Simulation summary

Formula, Case, Theory, Remark, Highest harmonic wavenumber [cm-1]
water-solvated [Ba(C3H2O4)(H2O)6] complex, "distorted dodecahedral, singlet, ligand bound by 2 carboxyl O; ligand, in any protonation state: malonate", B3LYP-D4/C-PCM with no outer waters, -, 3852
aqueous-phase [Ag(C2H8N2)(H2O)2]+, "roughly tetrahedral, singlet, ligand bound by 2 amine N; ligand, in any protonation state: ethylenediamine", B3LYP-D4/C-PCM with no outer waters, -, 3844
[WO2(HPO4)(H2PO4)(OH)(H2O)]²⁻ dianion in the aqueous phase, "distorted octahedral, singlet, ligand bound by 2 phosphoryl O, protonated at phosphoryl O ×3; ligand, in any protonation state: phosphate", B3LYP-D4/C-PCM with no outer waters, -, 3795
[In(C3H2O4)2(H2O)2]- (solvent: water), "octahedral, singlet, ligand bound by 4 carboxyl O; ligand, in any protonation state: malonate", B3LYP-D4/C-PCM with no outer waters, a structure keeps a stray imaginary mode, 3805
[HfCl6]²⁻ dianion in the aqueous phase, "octahedral, singlet", B3LYP-D4/C-PCM with no outer waters, -, 308
aqueous [MoO2(C4H4O6)(OH)(H2O)]⁻, "distorted octahedral, singlet, ligand bound by 1 alcohol O and 1 carboxyl O, protonated at alcohol O and carboxyl O; ligand, in any protonation state: L-tartrate", B3LYP-D4/C-PCM with no outer waters, -, 3806
aqueous-phase [Cu(NH3)4]+, "tetrahedral, singlet", B3LYP-D4/C-PCM with no outer waters, -, 3568
[Ru(NH2OH)(H2O)5]²⁺(aq), "octahedral, singlet, ligand bound by 1 amine N, protonated at O on N; ligand, in any protonation state: hydroxylamine", B3LYP-D4/C-PCM with no outer waters, -, 3809
aqueous [Zn(SO4)2(H2O)4]²⁻, "octahedral, singlet, ligand bound by 2 sulfuryl O; ligand, in any protonation state: sulfate", B3LYP-D4/C-PCM with no outer waters, -, 3804
[Al(C6H5O7)(OH)(H2O)2]- (solvent: water), "octahedral, singlet, ligand bound by 1 alcohol OH and 2 carboxyl O, protonated at coordinated alcohol O; ligand, in any protonation state: citrate", B3LYP-D4/C-PCM with no outer waters, -, 3850
water-solvated [Nb(C4H4O6)(OH)3(H2O)] complex, "distorted octahedral, singlet, ligand bound by 1 alcohol O and 1 carboxyl O, protonated at alcohol O and carboxyl O; ligand, in any protonation state: L-tartrate", B3LYP-D4/C-PCM with no outer waters, -, 3803
H3P2O7 monoanion in an aqueous medium, "singlet, protonated at phosphoryl O ×3; ligand, in any protonation state: pyrophosphate", B3LYP-D4/C-PCM with no outer waters, -, 3748
[SnCl2(OH)]- (solvent: water), "trigonal pyramidal, singlet", B3LYP-D4/C-PCM with no outer waters, -, 3778
water-solvated [Zn(C4H5NO4)(H2O)3] complex, "octahedral, singlet, ligand bound by 1 amine N and 2 carboxyl O; ligand, in any protonation state: iminodiacetate", B3LYP-D4/C-PCM with no outer waters, -, 3829
water-solvated [Sb(OH)5(H2O)] complex, "octahedral, singlet", B3LYP-D4/C-PCM with no outer waters, -, 3781
aqueous [Ga(C7H3NO4)(H2O)3]⁺, "octahedral, singlet, ligand bound by 2 carboxyl O and 1 ring N; ligand, in any protonation state: dipicolinate", B3LYP-D4/C-PCM with no outer waters, -, 3793
water-solvated [Ta(C2H3O2)2(OH)3] complex, "distorted pentagonal bipyramidal, singlet, ligand bound by 4 carboxyl O; ligand, in any protonation state: acetate", B3LYP-D4/C-PCM with no outer waters, -, 3818
[Fe(HP2O7)(OH)(H2O)3]- (solvent: water), "octahedral, sextet, ligand bound by 2 phosphoryl O, protonated at phosphoryl O; ligand, in any protonation state: pyrophosphate", B3LYP-D4/C-PCM with no outer waters, -, 3824
[RhCl5(H2O)]²⁻ dianion in the aqueous phase, "octahedral, singlet", B3LYP-D4/C-PCM with no outer waters, -, 3746
NCS monoanion in an aqueous medium, "singlet; ligand, in any protonation state: thiocyanate", B3LYP-D4/C-PCM with no outer waters, -, 2113
aqueous-phase [Cr(OH)2(H2O)4]+, "octahedral, quartet", B3LYP-D4/C-PCM with no outer waters, -, 3813
aqueous-phase [In(C4H4O5)(H2O)3]+, "octahedral, singlet, ligand bound by 1 alcohol OH and 2 carboxyl O, protonated at coordinated alcohol O; ligand, in any protonation state: L-malate", B3LYP-D4/C-PCM with no outer waters, -, 3789
[MnCl3(OH)]²⁻ dianion in the aqueous phase, "tetrahedral, sextet", B3LYP-D4/C-PCM with no outer waters, -, 3812
water-solvated [TeCl(OH)3(H2O)2] complex, "distorted octahedral, singlet", B3LYP-D4/C-PCM with no outer waters, -, 3832
water-solvated [Mn(OH)2(H2O)3] complex, "distorted trigonal bipyramidal, sextet", B3LYP-D4/C-PCM with no outer waters, -, 3836
[CrF(OH)3(H2O)2]- (solvent: water), "octahedral, quartet", B3LYP-D4/C-PCM with no outer waters, -, 3825
water-solvated [Ni(C2O4)(H2O)4] complex, "octahedral, triplet, ligand bound by 2 carboxyl O; ligand, in any protonation state: oxalate", B3LYP-D4/C-PCM with no outer waters, -, 3825
aqueous [Si(C6H6O7)(OH)2(H2O)], "trigonal bipyramidal, singlet, ligand bound by 1 alcohol O and 1 carboxyl O, protonated at carboxyl O ×2; ligand, in any protonation state: citrate", B3LYP-D4/C-PCM with no outer waters, -, 3812
C2H4NO2 monoanion in an aqueous medium, "singlet, protonated at amide N; ligand, in any protonation state: acetohydroxamate", B3LYP-D4/C-PCM with no outer waters, -, 3520
[Au(C2H3N3)(OH)(H2O)2]²⁺(aq), "square planar, singlet, ligand bound by 1 ring N, protonated at ring N; ligand, in any protonation state: 1,2,4-triazole", B3LYP-D4/C-PCM with no outer waters, -, 3721
[MoO2(PO4)(OH)(H2O)]²⁻ dianion in the aqueous phase, "distorted octahedral, singlet, ligand bound by 2 phosphoryl O; ligand, in any protonation state: phosphate", B3LYP-D4/C-PCM with no outer waters, -, 3810
[Cr(NH3)(H2O)5]³⁺(aq), "octahedral, quartet", B3LYP-D4/C-PCM with no outer waters, -, 3787